Within DFT (r2SCAN), CaHf(BO3)2 (R-3) (at 300 K) is found to have a frequency below which phonons contribute 50% of κL in 100 nm grains of 82 cm^-1 and a frequency below which phonons contribute 90% of κL in 100 nm grains of 228 cm^-1.
cubic Hg3OCl4 (P2_13) (temp. 300 K) was studied in DFT (r2SCAN), where its frequency below which phonons contribute 50% of κL in 100 nm grains equals 16 cm^-1 and its frequency below which phonons contribute 90% of κL in 100 nm grains equals 34 cm^-1.
Within DFT (r2SCAN), NaSi3BO8 (P-1) (at 300 K) is found to have a frequency below which phonons contribute 50% of κL in 100 nm grains of 79 cm^-1 and a frequency below which phonons contribute 90% of κL in 100 nm grains of 435 cm^-1.
MnPtSe4 (C2/m) (at 600 K) was studied in r²SCAN+rVV10, where its frequency below which phonons contribute 50% of κL in 100 nm grains equals 62 cm^-1 and its frequency below which phonons contribute 90% of κL in 100 nm grains equals 114 cm^-1.